Simulation summary

Calculations on triclinic Mn11Cu7O24 (space group P1) with r2SCAN+U yield an E_form of -1.59 eV atom⁻¹.
With r²SCAN, we obtain for the (001) surface of Fe8Co2Ga (space group C2/m) an E_surf of 2.26 J m-2.
Calculations on triclinic CuC4H4O4·H2O (space group P-1) with HSE yield a theoretical energy gap of 4.12 eV.
With PBEsol+DMFT at 600 K with a fixed double counting, paramagnetic, we obtain for rhombohedral Ti6GeN (space group R-3m) an energy gap from paramagnetic DMFT of 0.0 eV, a DMFT mass enhancement 1/Z of 1.21, a linear specific-heat coefficient γ (DMFT, per f.u.) of 10.9 mJ/(mol K²), a largest DMFT instantaneous local moment m_inst along the spin quantisation axis of 1.62 μB and a largest screened local moment along one axis from paramagnetic DMFT of 0.12 μB.
With r²SCAN, we obtain for monoclinic V8Pt2O15 (space group C2/c) a maximum magnetic moment on an individual atom of 1.42 μB, a saturation magnetisation μ_0M_s of 0.62 T and an energy by which FM order is favored over the best competing order of 4 meV per magnetic atom.
With r²SCAN, we obtain for ZrTi3N (space group Pm-3m) a cell volume per atom of 15.2 Å^3/atom.
With r²SCAN, we obtain for LiV2N3 (space group C2/m) (remark: the magnetic order is undecided) a net spin moment of 0.07 Bohr magnetons per atom.
With HSE, we obtain for orthorhombic MnPbSrS4 (space group Fdd2) a theoretical E_g (direct) of 1.95 eV.
Calculations on rhombohedral ordered Hg0.2Cd0.8S (space group R3m) with r2SCAN+rVV10 yield an E_form of -0.67 eV atom⁻¹.
With r²SCAN, we obtain for orthorhombic CaBa2O3 (space group Fddd) a cell volume per atom of 18.7 Å^3/atom.
With PBEsol+DMFT at 600 K, paramagnetic, we obtain for cubic Ru2Ba2O7 (space group Fd-3m) a largest DMFT instantaneous local moment m_inst along the spin quantisation axis of 2.59 μB, a largest screened local moment along one axis from paramagnetic DMFT of 2.22 μB and a paramagnetic bandgap E_g calculated with DMFT of 0.0 eV.
Calculations on the (10-10) surface of LaRh3PtB (space group P6/mmm) with r²SCAN yield an E_surf of 1.71 J m-2.
With r²SCAN, we obtain for tetragonal AlMn2Si (space group I4/mmm) a mass density of 5.32 g/cm³, an energy above the convex hull of competing phases of 33 meV per atom, a cohesive energy per atom of 3.99 eV atom⁻¹ and an electronic density of states at the Fermi level N(E_F) of 0.62 per eV per atom.
With HSE, we obtain for triclinic P4O7Se (space group P-1) a theoretical E_g (direct) of 4.69 eV.
With HSE, we obtain for Mn3O4 (space group I41/amd) a theoretical energy gap of 2.79 eV.
With r²SCAN, we obtain for Fe3Ir13 (space group Amm2) a mass density of 19.90 g/cm³, an energy above the convex hull of competing phases of 29 meV per atom, a cohesive energy per atom of 6.73 eV atom⁻¹ and an electronic density of states at the Fermi level N(E_F) of 0.80 per eV per atom.
With r²SCAN, we obtain for monoclinic InBiS2 (space group P2_1/m) a bulk modulus B of 47 GPa.
Calculations on PbCl2-type BaCl2 with r²SCAN yield a G of 13 GPa and an elastic modulus (E) of 34 GPa.
With r²SCAN, we obtain for Hf3Pt4Sb4 (space group I-42m) a bulk modulus B of 128 GPa.
With r²SCAN, we obtain for tetragonal Mo2ThSi2C(001) (space group P4/mmm) an electron work function of 3.00 eV.
Calculations on rhombohedral GeP2S6 (space group R3) with a photovoltaic cell's simulation (drift-diffusion, with HSE06's gap and AMSET on r2SCAN's bands) yield a solar cell efficiency of 12.24 %, a FF under sunlight of 80 %, a short-circuit current per unit incident power under solar illumination of 149 mA/W and a Voc (solar illumination) of 1.02 V.
With GGA-PBEsol, we obtain for ThCr2Si2-type Co2SrSi2 (space group I4/mmm) a cell volume per atom of 15.9 Å^3/atom.
Calculations on tetragonal AlY5Se4 (space group I4/m) with the RPA on formation and cohesion (on r2SCAN's orbitals) yield a RPA atomization energy per atom of 5.12 eV atom⁻¹ and an E_f (RPA) of -1.71 eV atom⁻¹.
With GGA-PBEsol, we obtain for tetragonal VHfGe (space group I4/mmm) a mass density of 10.39 g/cm³, an energy above the convex hull of competing phases of 14 meV per atom and an electronic density of states at the Fermi level N(E_F) of 0.49 per eV per atom.
Calculations on triclinic NiGeO2 (space group P1) with r2SCAN+U+rVV10 yield a mass density of 5.81 g/cm³.
With r2SCAN+rVV10, we obtain for rhombohedral SiAsTe3 (space group R-3) an E_form of -0.05 eV atom⁻¹.
Calculations on cubic perovskite RbGeI3 with r²SCAN yield a G of 12 GPa and an elastic modulus (E) of 31 GPa.
Calculations on half-Heusler ZnLiAs (space group F-43m) with r²SCAN yield a ΔE (ZrBeSi-type phase − this phase) of 119 meV per atom.
With r²SCAN, we obtain for Ca5Al2 (space group Ibam) a net spin moment of 0.00 Bohr magnetons per atom.
Calculations on triclinic V4O13P2 (space group P1) with r2SCAN+U yield a bulk modulus B of 116 GPa.
Calculations on murdochite-type MnMg6O8 with HSE yield a net spin moment of 0.00 Bohr magnetons per atom.
With r²SCAN, we obtain for Ce2Ru2Tl (space group Cmmm) an E_form of -0.43 eV atom⁻¹.